Relaxed structures from a DFT study of Co substituting for Si at the (011) twin boundary in MnP-type NiSi

They can include metastable forms and reference structures, such as a clean host or a free molecule. Learned potentials proposed many of the starting structures, and made any amorphous part.

A periodic cell (CoNi80Si79, net moment 2.1 μB), relaxed in r2SCAN with the first 24 atoms held:
160
Lattice="5.111 6.4961 0 -5.111 6.4961 0 0 0 28.746" pbc="T T T"
Ni 1.278 2.086 0
Ni -1.278 2.733 0
Ni -1.278 5.334 0
Ni 3.833 5.334 0
Ni -3.833 5.981 0
Ni 1.278 5.981 0
Ni 1.278 8.582 0
Ni -1.278 9.229 0
Si -0.401 0.762 0.951
Si 0.401 4.01 0.951
Si -0.401 7.258 0.951
Si 0.401 10.507 0.951
Si -2.846 5.54 1.96
Si 2.265 5.54 1.96
Si -2.265 8.788 1.96
Si 2.846 8.788 1.96
Si -0.291 2.292 26.787
Si 0.291 5.54 26.787
Si -0.291 8.788 26.787
Si 0.291 12.036 26.787
Si -2.956 4.011 27.796
Si 2.155 4.01 27.796
Si -2.155 7.258 27.796
Si 2.956 7.258 27.796
Ni -1.219 4.211 2.69
Ni -3.894 7.459 2.689
Ni 1.219 7.46 2.689
Ni -1.219 10.709 2.689
Ni 1.315 3.663 3.072
Ni -1.317 6.911 3.072
Ni 3.795 6.911 3.071
Ni 1.316 10.16 3.07
Si 0.346 5.593 3.848
Si -0.347 8.84 3.843
Si -0.348 2.343 3.851
Si 0.345 12.087 3.85
Si -2.19 3.993 4.795
Si 2.924 3.992 4.795
Si -2.929 7.237 4.794
Si 2.192 7.241 4.794
Ni 1.242 2.691 5.594
Ni -1.245 5.941 5.593
Ni 3.87 5.938 5.6
Ni 1.238 9.189 5.588
Ni -1.318 2.112 5.938
Ni -3.8 5.355 5.937
Ni 1.321 5.357 5.931
Ni -1.32 8.602 5.924
Si 0.36 0.808 6.712
Si -0.355 4.057 6.706
Si 0.359 7.302 6.694
Si -0.366 10.542 6.719
Si -2.194 5.67 7.679
Si 2.924 5.672 7.684
Si -2.917 8.923 7.678
Si 2.177 8.922 7.676
Ni -1.237 7.612 8.441
Ni 1.246 4.374 8.461
Ni 3.871 7.627 8.454
Ni 1.23 10.872 8.458
Ni -1.316 3.784 8.766
Ni -3.803 7.037 8.789
Ni 1.305 7.026 8.761
Ni -1.325 10.281 8.8
Si 0.371 2.503 9.598
Si -0.351 5.704 9.612
Si 0.366 8.974 9.591
Si -0.381 12.228 9.6
Si -2.9 4.13 10.533
Si -2.178 7.336 10.511
Si 2.875 7.365 10.513
Si 2.148 4.104 10.613
Ni -1.287 2.764 11.218
Ni -3.884 6.036 11.29
Ni 1.258 6.084 11.272
Ni -1.228 9.297 11.293
Ni 1.427 2.131 11.61
Ni -1.36 5.535 11.67
Ni 3.762 5.521 11.712
Ni 1.319 8.768 11.704
Si -0.289 0.976 12.371
Si -0.275 7.396 12.412
Si 0.275 10.682 12.412
Co 0.294 4.056 12.489
Si 2.075 5.644 13.402
Si -2.936 5.701 13.409
Si -2.177 8.971 13.399
Si 3.006 9.045 13.37
Ni 3.808 6.985 14.314
Ni -3.842 7.643 14.313
Ni 1.296 7.646 14.346
Ni -1.278 6.987 14.367
Ni 1.269 10.237 14.364
Ni -1.269 10.888 14.357
Ni 1.34 3.706 14.531
Ni -1.327 4.403 14.506
Si -0.406 2.445 15.291
Si 0.411 5.712 15.305
Si -0.401 8.958 15.304
Si 0.391 12.231 15.288
Si -2.872 4.207 16.334
Si 2.836 7.44 16.289
Si -2.278 7.459 16.309
Si 2.299 4.218 16.399
Ni 1.216 2.3 17.037
Ni -1.223 5.536 17.036
Ni 1.222 8.775 17.05
Ni 3.914 5.547 17.067
Ni -1.32 2.828 17.42
Ni -3.796 6.084 17.427
Ni 1.324 6.086 17.446
Ni -1.299 9.319 17.449
Si -0.335 0.918 18.204
Si 0.333 4.159 18.21
Si -0.341 7.39 18.206
Si 0.354 10.648 18.212
Si -2.189 5.752 19.145
Si -2.927 9.005 19.147
Si 2.931 5.76 19.163
Si 2.189 8.999 19.151
Ni -1.243 3.806 19.958
Ni -3.867 7.053 19.957
Ni 1.243 7.051 19.961
Ni -1.239 10.302 19.962
Ni 1.315 4.391 20.294
Ni -1.317 7.64 20.281
Ni 3.798 7.645 20.286
Ni 1.32 10.885 20.294
Si 0.367 2.444 21.067
Si -0.367 5.694 21.069
Si 0.366 8.938 21.069
Si -0.361 12.191 21.071
Si -2.192 4.061 22.04
Si 2.92 4.064 22.039
Si -2.915 7.309 22.036
Si 2.198 7.31 22.038
Ni -1.236 2.114 22.814
Ni -3.871 5.363 22.813
Ni 1.239 5.364 22.813
Ni -1.237 8.611 22.811
Ni 1.315 2.7 23.149
Ni -1.314 5.947 23.153
Ni 3.798 5.947 23.154
Ni 1.315 9.194 23.153
Si 0.37 0.751 23.952
Si -0.367 3.998 23.953
Si 0.368 7.247 23.953
Si -0.367 10.494 23.953
Si -2.901 5.594 24.9
Si 2.21 5.594 24.9
Si -2.208 8.842 24.897
Si 2.903 8.842 24.899
Ni 1.24 3.665 25.674
Ni -1.239 6.913 25.675
Ni 3.872 6.913 25.675
Ni 1.24 10.161 25.675
Ni -1.337 4.213 26.058
Ni -3.773 7.461 26.057
Ni 1.337 7.461 26.057
Ni -1.337 10.709 26.058

A slab (CoNi80Si79, net moment 2.2 μB), relaxed in r2SCAN with the first 24 atoms held:
160
Lattice="5.111 6.4961 0 -5.111 6.4961 0 0 0 40.47" pbc="T T F"
Si -0.293 2.347 19.711
Si 0.298 5.595 19.711
Si -0.293 8.843 19.711
Si 0.298 12.091 19.711
Si -2.95 4.055 20.719
Si 2.161 4.055 20.719
Si -2.156 7.303 20.719
Si 2.955 7.303 20.719
Ni 1.278 2.13 21.662
Ni -1.276 2.772 21.68
Ni -1.273 5.379 21.662
Ni 3.838 5.378 21.662
Ni -3.829 6.02 21.68
Ni 1.282 6.02 21.68
Ni 1.278 8.627 21.662
Ni -1.276 9.268 21.68
Si -0.399 0.802 22.62
Si 0.404 4.05 22.62
Si -0.399 7.298 22.62
Si 0.404 10.546 22.62
Si -2.842 5.568 23.636
Si 2.269 5.568 23.636
Si -2.263 8.816 23.636
Si 2.848 8.816 23.636
Si -2.956 5.703 6.501
Si 2.155 5.704 6.501
Si -2.15 8.952 6.502
Si 2.96 8.952 6.503
Ni 1.283 3.757 7.286
Ni -1.279 7.005 7.285
Ni 3.832 7.005 7.285
Ni 1.283 10.253 7.285
Ni -1.343 4.394 7.514
Ni -3.763 7.642 7.513
Ni 1.348 7.642 7.513
Ni -1.343 10.89 7.514
Si -0.347 2.456 8.21
Si 0.352 5.705 8.211
Si -0.347 8.953 8.21
Si 0.352 12.201 8.211
Si -2.885 4.219 9.261
Si 2.226 4.219 9.261
Si -2.221 7.467 9.26
Si 2.89 7.467 9.26
Ni 1.233 2.285 10.026
Ni -1.228 5.533 10.027
Ni 3.883 5.533 10.027
Ni 1.233 8.781 10.027
Ni -1.305 2.86 10.344
Ni -3.801 6.108 10.345
Ni 1.31 6.108 10.344
Ni -1.305 9.356 10.344
Si -0.355 0.923 11.129
Si 0.36 4.171 11.129
Si -0.355 7.419 11.129
Si 0.36 10.667 11.129
Si -2.197 5.812 12.093
Si 2.914 5.812 12.093
Si -2.909 9.06 12.092
Si 2.202 9.06 12.092
Ni -1.236 3.869 12.881
Ni -3.87 7.117 12.881
Ni 1.241 7.117 12.881
Ni -1.236 10.365 12.881
Ni 1.319 4.453 13.208
Ni -1.314 7.702 13.208
Ni 3.797 7.702 13.208
Ni 1.319 10.949 13.208
Si 0.365 2.509 13.998
Si -0.36 5.757 13.998
Si 0.365 9.005 13.998
Si -0.36 12.253 13.998
Si -2.194 4.117 14.962
Si 2.917 4.117 14.962
Si -2.912 7.365 14.962
Si 2.199 7.365 14.962
Ni -1.236 2.172 15.737
Ni -3.87 5.42 15.737
Ni 1.241 5.42 15.737
Ni -1.236 8.668 15.738
Ni 1.317 2.752 16.084
Ni -1.312 6 16.085
Ni 3.799 6 16.085
Ni 1.317 9.248 16.085
Si 0.368 0.805 16.876
Si -0.363 4.053 16.876
Si 0.369 7.301 16.876
Si -0.364 10.549 16.876
Si -2.904 5.648 17.825
Si 2.207 5.648 17.825
Si -2.203 8.897 17.825
Si 2.908 8.896 17.825
Ni 1.242 3.717 18.6
Ni -1.237 6.965 18.601
Ni 3.874 6.965 18.601
Ni 1.243 10.213 18.6
Ni -1.333 4.27 18.977
Ni -3.772 7.518 18.977
Ni 1.339 7.519 18.978
Ni -1.334 10.767 18.977
Ni 1.218 7.489 24.348
Ni -1.216 4.236 24.352
Ni -3.888 7.489 24.36
Ni -1.216 10.73 24.36
Ni 1.319 3.693 24.748
Ni -1.32 6.942 24.744
Ni 3.801 6.94 24.742
Ni 1.315 10.184 24.739
Si -0.332 2.368 25.517
Si 0.334 5.623 25.501
Si -0.34 8.86 25.529
Si 0.352 12.116 25.512
Si -2.192 4.01 26.459
Si 2.929 4.001 26.47
Si 2.187 7.244 26.456
Si -2.923 7.273 26.476
Ni 1.243 2.709 27.297
Ni -1.248 5.963 27.271
Ni 3.879 5.953 27.252
Ni 1.254 9.19 27.265
Ni 1.311 5.369 27.548
Ni -1.321 2.104 27.578
Ni -3.778 5.38 27.59
Ni -1.31 8.619 27.62
Si -0.406 4.062 28.327
Si -0.316 10.567 28.339
Si 0.338 0.805 28.404
Si 0.374 7.3 28.386
Si 2.927 5.648 29.34
Si -2.2 5.657 29.369
Si -2.918 8.878 29.384
Si 2.214 8.895 29.358
Ni 1.18 4.359 29.92
Ni -1.226 7.573 30.129
Ni 3.874 7.589 30.188
Ni 1.263 10.829 30.15
Ni -1.27 10.209 30.322
Ni -1.321 3.765 30.442
Ni -3.823 6.993 30.463
Ni 1.344 7.003 30.454
Si 0.422 2.532 31.216
Si -0.276 5.672 31.232
Si 0.333 8.943 31.241
Si -0.396 12.117 31.252
Co 2.172 4.073 32.067
Si -2.202 7.189 32.241
Si -2.889 3.943 32.28
Si 2.889 7.179 32.314
Ni -3.895 5.869 32.932
Ni -1.19 2.628 32.951
Ni -1.226 9.137 32.956
Ni 1.158 6.019 33.072
Ni 1.289 1.932 33.193
Ni -1.279 5.266 33.199
Ni 1.291 8.542 33.226
Ni 3.826 5.283 33.285
Si 0.522 3.968 33.64
Si -0.375 0.701 33.938
Si 0.369 10.457 33.941
Si -0.455 7.268 33.959

A slab (CoNi80Si79, net moment 2.2 μB), relaxed in r2SCAN with the first 24 atoms held:
160
Lattice="5.111 6.4961 0 -5.111 6.4961 0 0 0 40.47" pbc="T T F"
Si -0.293 2.347 19.711
Si 0.298 5.595 19.711
Si -0.293 8.843 19.711
Si 0.298 12.091 19.711
Si -2.95 4.055 20.719
Si 2.161 4.055 20.719
Si -2.156 7.303 20.719
Si 2.955 7.303 20.719
Ni 1.278 2.13 21.662
Ni -1.276 2.772 21.68
Ni -1.273 5.379 21.662
Ni 3.838 5.378 21.662
Ni -3.829 6.02 21.68
Ni 1.282 6.02 21.68
Ni 1.278 8.627 21.662
Ni -1.276 9.268 21.68
Si -0.399 0.802 22.62
Si 0.404 4.05 22.62
Si -0.399 7.298 22.62
Si 0.404 10.546 22.62
Si -2.842 5.568 23.636
Si 2.269 5.568 23.636
Si -2.263 8.816 23.636
Si 2.848 8.816 23.636
Si 2.183 5.702 6.534
Si -3.007 5.769 6.505
Si -2.188 8.963 6.535
Si 3.077 8.968 6.834
Ni 1.269 3.791 7.189
Ni -1.265 7.046 7.246
Ni 3.846 6.932 7.284
Ni 1.277 10.266 7.274
Ni -1.396 4.525 7.405
Ni -3.782 7.639 7.504
Ni 1.366 7.631 7.518
Ni -1.338 10.87 7.541
Si 0.336 5.687 8.163
Si -0.334 8.942 8.194
Si 0.359 12.19 8.232
Co -0.382 2.574 8.399
Si 2.162 4.121 9.222
Si -2.833 4.174 9.241
Si -2.228 7.438 9.228
Si 2.975 7.525 9.258
Ni -1.21 5.501 10.015
Ni 3.846 5.495 10.003
Ni 1.234 8.759 10.026
Ni 1.284 2.212 10.142
Ni -3.783 6.069 10.349
Ni 1.319 6.084 10.292
Ni -1.294 9.324 10.324
Ni -1.374 2.857 10.544
Si -0.362 0.88 11.094
Si 0.371 4.142 11.133
Si -0.342 7.391 11.116
Si 0.352 10.649 11.108
Si -2.18 5.788 12.086
Si 2.898 5.79 12.068
Si 2.152 9.047 12.141
Si -2.873 9.053 12.13
Ni -1.244 3.856 12.925
Ni -3.864 7.106 12.861
Ni 1.237 7.089 12.897
Ni -1.225 10.362 12.888
Ni 1.326 4.441 13.224
Ni -1.303 7.679 13.214
Ni 3.797 7.693 13.184
Ni 1.309 10.948 13.206
Si 0.369 2.491 13.992
Si -0.363 5.733 14.006
Si 0.361 8.995 14.004
Si -0.363 12.258 13.989
Si -2.204 4.118 14.977
Si 2.924 4.116 14.967
Si -2.912 7.358 14.95
Si 2.205 7.362 14.961
Ni -1.235 2.171 15.734
Ni -3.876 5.421 15.738
Ni 1.244 5.418 15.739
Ni -1.237 8.662 15.744
Ni 1.319 2.748 16.081
Ni -1.314 6.002 16.09
Ni 3.801 6.001 16.083
Ni 1.315 9.244 16.089
Si 0.37 0.805 16.874
Si -0.361 4.052 16.875
Si 0.371 7.297 16.88
Si -0.364 10.548 16.879
Si -2.906 5.649 17.825
Si 2.209 5.649 17.825
Si -2.204 8.897 17.827
Si 2.909 8.896 17.823
Ni 1.243 3.717 18.6
Ni -1.238 6.965 18.601
Ni 3.874 6.966 18.6
Ni 1.243 10.212 18.601
Ni -1.333 4.27 18.976
Ni -3.773 7.519 18.977
Ni 1.34 7.518 18.98
Ni -1.334 10.767 18.98
Ni -1.215 4.238 24.355
Ni -3.89 7.486 24.355
Ni 1.221 7.486 24.355
Ni -1.215 10.735 24.355
Ni 1.318 3.692 24.743
Ni -1.312 6.94 24.743
Ni 3.799 6.94 24.743
Ni 1.318 10.188 24.743
Si -0.339 2.37 25.516
Si 0.346 5.619 25.515
Si -0.339 8.867 25.515
Si 0.346 12.115 25.516
Si -2.186 4.018 26.464
Si 2.925 4.018 26.464
Si -2.919 7.266 26.464
Si 2.192 7.266 26.464
Ni 1.244 2.715 27.267
Ni -1.238 5.963 27.267
Ni 3.873 5.963 27.267
Ni 1.244 9.211 27.267
Ni -1.315 2.132 27.596
Ni -3.79 5.38 27.596
Ni 1.321 5.38 27.596
Ni -1.315 8.628 27.596
Si 0.357 0.827 28.376
Si -0.351 4.075 28.376
Si 0.357 7.323 28.376
Si -0.351 10.571 28.376
Si -2.192 5.676 29.345
Si 2.919 5.676 29.345
Si -2.913 8.924 29.345
Si 2.198 8.924 29.345
Ni 1.252 4.366 30.131
Ni -1.246 7.614 30.131
Ni 3.865 7.614 30.131
Ni 1.252 10.862 30.131
Ni -1.32 3.785 30.439
Ni -3.785 7.033 30.439
Ni 1.326 7.034 30.439
Ni -1.32 10.281 30.439
Si 0.34 2.474 31.21
Si -0.334 5.721 31.21
Si 0.34 8.97 31.21
Si -0.334 12.218 31.21
Si -2.899 3.956 32.262
Si 2.212 3.956 32.262
Si -2.207 7.203 32.262
Si 2.904 7.203 32.262
Ni -1.206 2.643 32.953
Ni -3.9 5.892 32.953
Ni 1.211 5.892 32.953
Ni -1.206 9.14 32.953
Ni 1.278 2.009 33.189
Ni -1.273 5.257 33.189
Ni 3.839 5.257 33.189
Ni 1.279 8.505 33.189
Si -0.4 0.707 33.965
Si 0.406 3.955 33.965
Si -0.4 7.203 33.965
Si 0.406 10.451 33.965

A slab (CoNi80Si79, net moment 2.3 μB), relaxed in r2SCAN with the first 24 atoms held:
160
Lattice="5.111 6.4961 0 -5.111 6.4961 0 0 0 40.47" pbc="T T F"
Si -0.293 2.347 19.711
Si 0.298 5.595 19.711
Si -0.293 8.843 19.711
Si 0.298 12.091 19.711
Si -2.95 4.055 20.719
Si 2.161 4.055 20.719
Si -2.156 7.303 20.719
Si 2.955 7.303 20.719
Ni 1.278 2.13 21.662
Ni -1.276 2.772 21.68
Ni -1.273 5.379 21.662
Ni 3.838 5.378 21.662
Ni -3.829 6.02 21.68
Ni 1.282 6.02 21.68
Ni 1.278 8.627 21.662
Ni -1.276 9.268 21.68
Si -0.399 0.802 22.62
Si 0.404 4.05 22.62
Si -0.399 7.298 22.62
Si 0.404 10.546 22.62
Si -2.842 5.568 23.636
Si 2.269 5.568 23.636
Si -2.263 8.816 23.636
Si 2.848 8.816 23.636
Co 2.075 5.792 6.372
Si -2.944 5.712 6.558
Si 2.895 8.833 6.575
Si -2.179 9.009 6.554
Ni -1.268 7.017 7.3
Ni 1.287 10.26 7.291
Ni 1.238 3.68 7.354
Ni 3.891 6.997 7.354
Ni -1.344 4.37 7.493
Ni -3.748 7.613 7.552
Ni 1.289 7.687 7.641
Ni -1.361 10.89 7.566
Si 0.406 5.667 8.113
Si -0.363 2.431 8.227
Si -0.376 8.986 8.231
Si 0.363 12.171 8.237
Si -2.866 4.215 9.261
Si 2.212 4.22 9.26
Si -2.216 7.453 9.28
Si 2.896 7.475 9.271
Ni 1.237 2.284 10.044
Ni -1.214 5.526 10.022
Ni 3.874 5.536 10.029
Ni 1.231 8.786 10.036
Ni 1.307 6.111 10.305
Ni -1.3 2.858 10.371
Ni -3.796 6.102 10.366
Ni -1.312 9.358 10.362
Si -0.356 0.915 11.139
Si 0.368 4.18 11.14
Si -0.349 7.416 11.126
Si 0.354 10.668 11.133
Si -2.193 5.803 12.085
Si 2.903 5.8 12.086
Si -2.912 9.058 12.103
Si 2.2 9.056 12.096
Ni -1.235 3.865 12.887
Ni -3.867 7.11 12.887
Ni 1.242 7.109 12.879
Ni -1.237 10.358 12.891
Ni 1.32 4.445 13.229
Ni -1.31 7.693 13.207
Ni 3.793 7.694 13.217
Ni 1.319 10.947 13.209
Si 0.364 2.498 14
Si -0.359 5.751 13.998
Si 0.366 9.001 13.996
Si -0.364 12.246 13.994
Si -2.194 4.117 14.964
Si 2.921 4.117 14.971
Si -2.911 7.364 14.965
Si 2.196 7.362 14.963
Ni -1.238 2.169 15.738
Ni -3.871 5.419 15.736
Ni 1.24 5.417 15.743
Ni -1.235 8.666 15.74
Ni 1.317 2.752 16.086
Ni -1.312 6 16.084
Ni 3.799 6.001 16.084
Ni 1.316 9.247 16.084
Si 0.369 0.804 16.876
Si -0.366 4.051 16.877
Si 0.37 7.3 16.878
Si -0.363 10.549 16.877
Si -2.903 5.648 17.823
Si 2.208 5.649 17.827
Si -2.202 8.897 17.826
Si 2.907 8.896 17.825
Ni 1.242 3.717 18.601
Ni -1.238 6.965 18.601
Ni 3.874 6.965 18.6
Ni 1.243 10.213 18.601
Ni -1.334 4.27 18.978
Ni -3.773 7.518 18.977
Ni 1.339 7.519 18.98
Ni -1.333 10.767 18.979
Ni -1.215 4.238 24.355
Ni -3.89 7.486 24.355
Ni 1.221 7.486 24.355
Ni -1.215 10.735 24.355
Ni 1.318 3.692 24.743
Ni -1.312 6.94 24.743
Ni 3.799 6.94 24.743
Ni 1.318 10.188 24.743
Si -0.34 2.37 25.515
Si 0.346 5.619 25.515
Si -0.34 8.867 25.515
Si 0.346 12.115 25.516
Si -2.186 4.018 26.464
Si 2.925 4.018 26.464
Si -2.919 7.266 26.464
Si 2.192 7.266 26.464
Ni 1.243 2.715 27.267
Ni -1.238 5.963 27.267
Ni 3.873 5.963 27.267
Ni 1.244 9.211 27.267
Ni -1.315 2.132 27.596
Ni -3.79 5.38 27.596
Ni 1.321 5.38 27.596
Ni -1.315 8.629 27.596
Si 0.357 0.827 28.376
Si -0.351 4.075 28.376
Si 0.357 7.323 28.376
Si -0.351 10.571 28.376
Si -2.192 5.676 29.345
Si 2.919 5.676 29.345
Si -2.913 8.924 29.345
Si 2.198 8.924 29.345
Ni 1.252 4.366 30.131
Ni -1.246 7.614 30.131
Ni 3.865 7.614 30.131
Ni 1.252 10.863 30.131
Ni -1.32 3.785 30.439
Ni -3.785 7.034 30.439
Ni 1.326 7.034 30.439
Ni -1.32 10.282 30.439
Si 0.34 2.474 31.21
Si -0.334 5.721 31.21
Si 0.34 8.97 31.21
Si -0.334 12.218 31.21
Si -2.899 3.955 32.262
Si 2.212 3.956 32.262
Si -2.207 7.203 32.262
Si 2.904 7.203 32.262
Ni -1.206 2.643 32.953
Ni -3.9 5.892 32.953
Ni 1.211 5.892 32.953
Ni -1.206 9.14 32.953
Ni 1.278 2.009 33.189
Ni -1.273 5.257 33.189
Ni 3.838 5.257 33.189
Ni 1.278 8.505 33.189
Si -0.4 0.707 33.965
Si 0.406 3.955 33.965
Si -0.4 7.203 33.965
Si 0.406 10.451 33.965

A slab (CoNi80Si79, net moment 1.4 μB), relaxed in r2SCAN with the first 24 atoms held:
160
Lattice="5.111 6.4961 0 -5.111 6.4961 0 0 0 40.47" pbc="T T F"
Si -0.293 2.347 19.711
Si 0.298 5.595 19.711
Si -0.293 8.843 19.711
Si 0.298 12.091 19.711
Si -2.95 4.055 20.719
Si 2.161 4.055 20.719
Si -2.156 7.303 20.719
Si 2.955 7.303 20.719
Ni 1.278 2.13 21.662
Ni -1.276 2.772 21.68
Ni -1.273 5.379 21.662
Ni 3.838 5.378 21.662
Ni -3.829 6.02 21.68
Ni 1.282 6.02 21.68
Ni 1.278 8.627 21.662
Ni -1.276 9.268 21.68
Si -0.399 0.802 22.62
Si 0.404 4.05 22.62
Si -0.399 7.298 22.62
Si 0.404 10.546 22.62
Si -2.842 5.568 23.636
Si 2.269 5.568 23.636
Si -2.263 8.816 23.636
Si 2.848 8.816 23.636
Si -2.956 5.705 6.501
Si 2.155 5.705 6.501
Si -2.151 8.954 6.502
Si 2.96 8.954 6.502
Ni 1.283 3.758 7.285
Ni -1.279 7.006 7.284
Ni 3.832 7.006 7.284
Ni 1.283 10.255 7.285
Ni -1.343 4.395 7.513
Ni -3.764 7.643 7.512
Ni 1.347 7.643 7.512
Ni -1.343 10.891 7.513
Si -0.347 2.458 8.21
Si 0.352 5.706 8.21
Si -0.347 8.954 8.21
Si 0.352 12.202 8.21
Si -2.886 4.22 9.26
Si 2.225 4.22 9.26
Si -2.221 7.468 9.26
Si 2.89 7.468 9.26
Ni 1.233 2.286 10.026
Ni -1.229 5.534 10.026
Ni 3.882 5.534 10.026
Ni 1.233 8.782 10.026
Ni -1.305 2.861 10.343
Ni -3.802 6.11 10.344
Ni 1.309 6.11 10.344
Ni -1.305 9.358 10.343
Si -0.355 0.924 11.128
Si 0.36 4.173 11.128
Si -0.356 7.421 11.129
Si 0.36 10.669 11.128
Si -2.197 5.813 12.092
Si 2.913 5.814 12.092
Si -2.909 9.061 12.092
Si 2.202 9.061 12.092
Ni -1.237 3.87 12.881
Ni -3.87 7.118 12.881
Ni 1.241 7.118 12.88
Ni -1.237 10.366 12.88
Ni 1.319 4.454 13.208
Ni -1.314 7.702 13.209
Ni 3.797 7.703 13.208
Ni 1.318 10.95 13.208
Si 0.365 2.51 13.997
Si -0.36 5.758 13.997
Si 0.364 9.006 13.998
Si -0.361 12.254 13.997
Si -2.194 4.118 14.961
Si 2.917 4.117 14.961
Si -2.913 7.366 14.962
Si 2.199 7.365 14.961
Ni -1.237 2.172 15.736
Ni -3.87 5.42 15.737
Ni 1.241 5.42 15.737
Ni -1.236 8.668 15.739
Ni 1.317 2.752 16.084
Ni -1.312 6 16.084
Ni 3.799 6 16.084
Ni 1.317 9.249 16.084
Si 0.367 0.805 16.875
Si -0.364 4.053 16.876
Si 0.369 7.301 16.875
Si -0.364 10.55 16.876
Si -2.903 5.648 17.824
Si 2.207 5.649 17.824
Si -2.203 8.897 17.826
Si 2.909 8.896 17.824
Ni 1.242 3.717 18.6
Ni -1.238 6.965 18.6
Ni 3.874 6.964 18.601
Ni 1.242 10.213 18.6
Ni -1.334 4.27 18.977
Ni -3.773 7.518 18.976
Ni 1.339 7.519 18.976
Ni -1.334 10.767 18.978
Ni -3.89 7.492 24.349
Ni -1.216 4.238 24.371
Ni 1.217 7.486 24.36
Ni -1.217 10.733 24.352
Ni 1.313 3.69 24.742
Ni -1.315 6.941 24.746
Ni 3.797 6.941 24.738
Ni 1.321 10.185 24.741
Si -0.341 2.362 25.527
Si 0.335 5.617 25.522
Si -0.343 8.87 25.524
Si 0.351 12.121 25.493
Si -2.165 4.002 26.483
Si 2.91 4.014 26.464
Si 2.188 7.249 26.46
Si -2.917 7.27 26.464
Ni 3.88 5.976 27.235
Ni 1.225 2.7 27.271
Ni -1.246 5.95 27.299
Ni 1.266 9.19 27.257
Ni -1.317 2.111 27.611
Ni -3.765 5.387 27.561
Ni 1.302 5.372 27.593
Ni -1.323 8.631 27.602
Si -0.296 10.585 28.258
Si 0.341 0.8 28.444
Si -0.347 4.041 28.428
Si 0.363 7.323 28.387
Si 2.881 5.692 29.317
Si -2.944 8.871 29.326
Si -2.251 5.595 29.368
Si 2.169 8.876 29.382
Ni 1.232 4.334 30.119
Ni -1.25 7.511 30.053
Ni 3.855 7.581 30.211
Ni -1.257 10.285 30.169
Ni 1.238 10.785 30.199
Ni -1.345 3.703 30.493
Ni -3.804 6.987 30.533
Ni 1.284 7.006 30.475
Si -0.369 5.66 31.147
Si -0.404 12.11 31.175
Si 0.343 2.482 31.375
Si 0.039 8.905 31.39
Co -2.539 9.088 31.614
Si 2.825 6.975 32.251
Si 2.158 10.173 32.274
Si -2.232 6.968 32.43
Ni 1.172 5.676 32.832
Ni -1.275 2.331 32.909
Ni -3.987 5.605 32.878
Ni -1.275 4.999 33.037
Ni 3.68 4.933 33.111
Ni 1.192 8.285 33.189
Ni 1.153 1.602 33.349
Si 1.794 3.681 33.484
Ni -1.273 8.825 33.602
Si 4.567 6.875 33.944
Si -0.338 6.787 34.034
Si 0.37 10.273 33.951
